DFT results

Compound & System & Theory & Remark & Surface stress component parallel to the 5.04 Å lattice vector (positive = tensile) [N/m] & Surface stress ⊥ 5.04 Å cell edge (+ tensile, − compressive) [N/m] & Absolute shear surface stress along the 5.04 Å lattice vector [N/m] \\
\hline
t-HfO2 (112) slab in vacuum (P42/nmc, 8 cation layers) & planes indexed using lattice constants 3.6, 3.6, 5.2 Å, after adsorption of 3 HF on each face of the 36 Å² cell & r2SCAN+rVV10 & not checked against measurements; it may have no barrier to the lower form; only metastable & -0.93 & 0.56 & 0.03 \\